{"compound": "Ca2CdSbBr3", "space_group": "P4/mmm", "method": "SevenNet-0 (machine-learned potential)", "remark": "doubtful: the cell and its end members may not have kept one structure", "ΔE_mix vs. Pm-3m Ca3SbBr3 and Pm-3m Cd3SbBr3 [meV/atom]": -30.07}